CH4 adsorbed on bare bixbyite-structured Y2O3(111), molecular adsorption, coverage 0.52 nm⁻² | ωB97M-V//r2SCAN+rVV10 | adsorption energy (negative if bound) -0.35 eV
H in-diffusion at Mo(321) (stepped surface), the most weakly bound atom of an adsorbed layer of 14.4 H atoms/nm² (8 per cell), with the others left on the surface, from its most stable site up to 2.15 Å deep to that 2.15 to 4.3 Å deep, no tunneling | r2SCAN+rVV10 + harmonic transition-state theory on rescaled rev-vdW-DF2 geometries and vibrations (remark: not checked against measurements) | log10 of the rate constant in s⁻¹ (200 °C) 8.0 | log10 of the rate constant in s⁻¹ (300 °C) 8.9 | log10 of the rate constant in s⁻¹ (400 °C) 9.6
cubic IrAl in Pm-3m, Cl hopping between interstitial positions | RPBE + harmonic transition-state theory on rescaled r2SCAN geometries and vibrations (remark: not checked against measurements; the real crystal is probably full of vacancies, unlike this ideal one; the small cell strains the interstitial, raising its energy; the small cell strains the saddle, raising its energy; most of the impurity would be trapped at vacancies, so a measured diffusivity would be lower) | log10 of the diffusivity in m²/s (100 °C) -14.0 | log10 of the diffusivity in m²/s (400 °C) -10.8 | log10 of the diffusivity in m²/s (800 °C) -9.3 | activation energy of diffusion (Arrhenius slope at 400 °C) 0.53 eV | log10 of the diffusion prefactor D0 in m²/s (400 °C) -6.8
Cu2O(100) with 5.6 bridging OH per nm² (a model of copper's native oxide), bis(ethylcyclopentadienyl)ruthenium adsorbed on a full inhibitor layer of bis(dimethylamino)dimethylsilane (bound by SiMe2(NMe2)2 + H* → SiC4H12N* + C2H7N; 1.4 per nm²), less one molecule per cell,, 1.43 nm² cell, gas at 10 Pa | transition-state theory on optB88-vdW//r2SCAN+rVV10 (remark: not checked against measurements; with estimated vibrations) | log10 of the equilibrium fractional coverage by the intact molecule, ignoring reactions (250 °C) -1.4
isolated system of one neutral argon atom and one neutral niobium atom, b = 0 trajectory on the lowest electronic state found, as a function of relative translational energy | scalar-relativistic LDA (remark: not checked against measurements) | distance of closest approach (at 1000 eV) 0.552 Å | distance of closest approach (at 3000 eV) 0.3779 Å
tetragonal MoSi2 (molybdenum disilicide) in I4/mmm, mode I cleavage on (001), C11b phase, cleavage between adjacent Si layers, interlayer spacing 1.33 Å | r2SCAN+rVV10 on r2SCAN geometries (remark: not checked against measurements) | relaxed work of separation (both faces together, in the 1×1 cell) 5.47 J/m² | rigid work of separation (both faces together, unrelaxed) 5.58 J/m² | peak traction (in rigid separation, estimated at r2SCAN's peak opening) 36.5 GPa
beta-silicon nitride in P6_3/m, C_N center, 2c site, 3 Si neighbors, mean distance 1.73 Å, chemical potentials giving the lowest formation energy: Δμ(C) = 0 eV, Δμ(N) = -1.79 eV (elemental references) | r2SCAN with HSE06 band edges (remark: not checked against measurements) | formation energy with Fermi level at valence band top (charge +1) 0.84 eV | formation energy with Fermi level at valence band top (charge 0) 1.79 eV | formation energy with Fermi level at valence band top (charge -1) 4.43 eV | formation energy with Fermi level in mid gap 1.55 eV
an O vacancy near the interface of HfO2/SiO2 on Si0.75Ge0.25(001) strained to Si, 0.3 Å into the Si0.75Ge0.25 from interface 1, the upper (001) face of Si0.75Ge0.25 against SiO2, total charge +1, reaction: Si-H-Si → Si-Si + H on a nearby anion | HSE06 + transition-state theory with a kT/h prefactor (remark: one path at one site in one model; the products have a lower arrangement; not checked against measurements) | log10 of the zero-point-corrected reverse rate per second (at 125 °C) -3.2 | log10 of the zero-point-corrected reverse rate per second (at 400 °C) 3.6
hexagonal LaNiSb in P6_3/mmc, cell and coordinates from the r²SCAN meta-GGA | HSE | ballistic conductance per area (across the (0001) plane) 0.0874 ×10¹⁵ S/m² | ballistic conductance per area (across the (10-10) plane) 0.167 ×10¹⁵ S/m² | ballistic conductance per area (across the (11-20) plane) 0.166 ×10¹⁵ S/m² | ballistic conductance per area (across the (10-11) plane) 0.159 ×10¹⁵ S/m²
gallium-doped SiGe (F-43m) with a dopant concentration of 2.2×10²⁰ atoms/cm³ (0.926% of the silicon replaced), ordered alloy, periodic dopants in charge state q = 0, undoped lattice parameters from r2SCAN, w/o SOC | r²SCAN (remark: not checked against measurements) | energy of the conduction valley at L relative to the band edge (undoped host) 0.421 eV | change on doping in the energy of the conduction valley at L relative to the band edge 0.000 eV
gas-phase reaction AlH2(NiPr2) → AlH2(NHiPr) + propene | ωB97M-V//PBE0-D3(BJ) (remark: not checked against measurements) | activation enthalpy at 298 K (one step) 290.2 kJ/mol | Gibbs energy of activation at 298 K and 1 bar (one step) 289 kJ/mol | Gibbs energy of activation at 500 K and 1 bar (one step) 289 kJ/mol | Gibbs energy of activation at 700 K and 1 bar (one step) 288 kJ/mol
bixbyite In2O3 in Ia-3, Pt on In's site, in its lowest form at each charge | HSE (remark: not checked against measurements) | lowest principal value of the elastic dipole (positive if it expands the crystal) (charge +1, Fermi level at the valence band top) -6.3 eV | middle principal value of the elastic dipole (positive if it expands the crystal) (charge +1, Fermi level at the valence band top) -6.3 eV | highest principal value of the elastic dipole (positive if it expands the crystal) (charge +1, Fermi level at the valence band top) -5.7 eV
zircon (ZrSiO4), Vac_Zr center, charge -3, spin 1/2, about Cs symmetry, nucleus: O with 1 Si at 1.61 Å and 2 Zr at 2.15 to 2.30 Å, 2.73 Å from the atom with the most spin, mean of 2 alike | DD-PBE0 on HSE06 geometries (remark: this charge is never the stable one; the state is in doubt) | isotropic ¹⁷O hyperfine coupling a -1.22 MHz | axial ¹⁷O hyperfine coupling b (A∥ = a + 2b) -4.26 MHz | quadrupole coupling eQVzz/h of ¹⁷O -2.80 MHz | net spin on the atom (in its Voronoi cell) 0.021 electrons
orthorhombic NiSi (nickel monosilicide) in Pnma, (102) slab, outer planes as cut: Ni/Si/Ni/Ni at depths of 0.0/0.1/0.6/1.3 Å, axes: 5.2 × 3.4 × 5.6 Å | rev-vdW-DF2 (remark: not checked against measurements) | work function 4.61 eV [lab value: NiSi (Pnma): work function 4.7 eV]
C in Fd-3m, interstitial F | HSE (remark: a lower state may be missing; not converged with the cell's size; this method missed its lab check on levels) | zero phonon line (hole capture at charge -1) 5.01 eV | relaxation energy (hole capture at charge -1) 0.27 eV | mean phonon energy (hole capture at charge -1) 133 meV | lower bound on the Huang Rhys factor (hole capture at charge -1) 2.1 | classical barrier to nonradiative capture (hole capture at charge -1) 20.46 eV | emission peak if radiative (hole capture at charge -1) 4.73 eV
gaseous IrH(OH)Cl(CO)2 | ωB97X-D3(BJ) | dipole moment 3.38 D
interstitial O near the interface of amorphous SiO2 on amorphous InGaZnO4, 6.2 Å into the amorphous InGaZnO4 from interface 2, bonded to 1 In + 1 O + 1 Zn at charge +2, bonded to 2 Ga + 1 In + 1 Zn at charge -2 | HSE (remark: one site in one model; a metastable level; not converged with the cell's size; an unsure charge correction; this method missed its lab check; includes rebonding) | mass-weighted displacement ΔQ between the charge states (+2/+1) 21.5 amu^½ Å
Ga(NMe2)3 adsorbed on amorphous InGaZnO4 with 6.9 OH per nm², molecular adsorption, coverage 0.86 nm⁻² | RPBE-D3//r2SCAN+rVV10 (remark: not checked against measurements; one small patch, and a learned potential made the glass; counts from the monomer, though the vapour can be largely dimers; the surface is metastable, as it has a lower form; a bond of the surface opens) | adsorption energy (negative if bound) -2.67 eV
gas-phase ion-pair formation e⁻ + InMe3(OH2) → InMe3⁻ + H2O⁺ + e⁻ | CCSD(T)//ωB97X-D3(BJ) (remark: not checked against measurements) | thermochemical threshold energy at 0 K 12.66 eV
amorphous SiO2 with 4.1 OH per nm², tricarbonyl(trimethylenemethane)ruthenium adsorbed on a full inhibitor layer of acetic acid (bound by AcOH + OH* → C2H3O2* + H2O; 3.4 per nm²), 1.45 nm² cell | r2SCAN+rVV10 (remark: one patch of a glass that a learned potential made; the slab has a lower form) | shortest distance from the molecule's C to an inhibitor's O 3.03 Å | height of the precursor's Ru above the undisturbed layer's top heavy atom 0.7 Å | net Bader charge of the adsorbed molecule 0.01 e
amorphous 1:3:2 indium-gallium-zinc oxide, 11 O atoms (those within 4 Å of the defect) at an O vacancy holding one H (charge +1; as H on metal; the missing O was bonded to 2 Ga and 1 Zn; nearest metals Ga at 1.9 Å, Zn at 1.9 Å, Ga at 2.4 Å, Ga at 3.7 Å and Zn at 3.9 Å) | r²SCAN (remark: not checked against measurements; a learned potential made the glass; without the cell's charged background, about 0.2 eV higher per unit of positive charge) | mean initial-state O 1s binding-energy shift (relative to the same atoms without the defect) 0.30 eV
bare W(110), full inhibitor layer of hexanethiol (bound by HexSH → C6H13S* + ½ H2), 1.48 nm² cell, 6.1 molecules per nm² | r2SCAN+rVV10 | work function 2.50 eV
Ag(100) + 6.0 Cl/nm² (adsorbed on the bare surface), A = 1.33 nm² per surface cell | rev-vdW-DF2//r2SCAN+rVV10 (remark: r2SCAN+rVV10 missed its lab check on level shifts) | work function 6.05 eV | change in work function from the unmodified surface 1.52 eV
near-interface regular oxygen atom, a-HfO2 on a-In2O3, 6.5 Å into the amorphous In2O3 from interface 2, total charge +1, reaction: O-H → H on another O, sought towards the channel's middle | HSE (remark: one path at one site in one model; may include a change elsewhere in the stack; the start is hardly a minimum; not checked against measurements) | forward barrier 0.00 eV | reaction energy (final less initial state) -1.05 eV
vacancy-compensated Al-doped Pca2₁ ZrO2, Al on 6.25% of cation sites and vacancies on 1.56% of O sites, 0 GPa, Zr30Al2O63 quasirandom supercell, single configuration, single domain, 1-axis on the long axis, 3-axis on the polarization vector as defined from cubic fluorite | r2SCAN+rVV10 (remark: not checked against measurements) | piezoelectric constant d31 -2.0 pm/V | piezoelectric constant d32 -4.6 pm/V | piezoelectric constant d15 -2.7 pm/V | piezoelectric constant d24 15.4 pm/V
Si44N62H26 supercell representing amorphous SiN:H with 20 at% H, reaction Si-H + H2 → Si-H + H2 of one molecule with one Si-H bond, attack at Si bearing 1 H and 3 N, leaving H attached to 1 Si, at one 1.49 Å bond selected for a low-energy TS | r2SCAN+rVV10 (remark: barely checked against measurements; the glass is a bond-switching model; other bonds change too; probably about 0.2 eV too low, to judge by coupled cluster on molecules) | transition-state energy (relative to the free gas and the empty glass) 2.07 eV | activation barrier (from the molecule's lowest state beside the bond) 2.12 eV
amorphous oxide of In and Zn in the atomic ratio 5:1, O atom (bonded to 3 In and 1 Zn; 2.91 Å from the defect) at an O vacancy (charge 0; the missing O was bonded to 3 In and 1 Zn; nearest metals In at 1.8 Å, Zn at 2.4 Å, In at 2.6 Å, In at 2.7 Å and In at 3.0 Å) | r²SCAN (remark: such values missed their lab check; a learned potential made the glass; it may ionize in a larger cell) | quadrupole coupling C_Q of ¹⁷O 1.30 MHz | field-gradient asymmetry η 0.53
hexagonal Ru (ruthenium) in P6_3/mmc, Sn impurity on the (0001) surface, Sn as a ledge adatom at the close-packed B ledge (triangular riser), line density 1/(8.1 Å), unreconstructed (01-19) vicinal face, terraces of mean width 10.5 Å bounded alternately by A and B ledges | GGA-PBEsol (remark: converged only to about 0.04 eV) | change in the work function from the clean surface's -0.05 eV
tetragonal TaP (tantalum phosphide) in I4_1md, freestanding 0.5 nm thick membrane with (100) surface orientation, made, number of atomic layers N = 3 | r²SCAN (remark: not checked against measurements; magnetic here, unlike the bulk, perhaps spuriously) | excess energy over the bulk crystal (0 K) 1.152 eV/atom | excess energy per nominal surface area (0 K) 2.92 J/m²
amorphous oxide of In and Ga in the atomic ratio 1:2, Ga atom (bonded to 4 O; to 5 O without the defect; 2.17 Å from the defect) at an O vacancy holding two H (charge +2; as one H on metal and a hydroxyl; the missing O was bonded to 4 Ga; nearest metals Ga at 1.8 Å, Ga at 2.0 Å, Ga at 2.2 Å, Ga at 2.2 Å and Ga at 3.3 Å) | LAK on r2SCAN geometries (remark: such values missed their lab check; a learned potential made the glass) | quadrupole coupling C_Q of ⁷¹Ga 15.9 MHz
o-hafnium oxide in Pca2_1, B hopping between interstitial positions, path: the lowest for long-range travel along one line, charge +3 | HSE (remark: not checked against measurements) | migration barrier 0.71 eV
gas-phase ion-pair formation e⁻ + InMe(OAc) → In(OAc)⁺ + CH3⁻ + e⁻ | PBE0-D3(BJ)//ωB97X-D3(BJ) (remark: not checked against measurements) | thermochemical threshold energy at 0 K 9.50 eV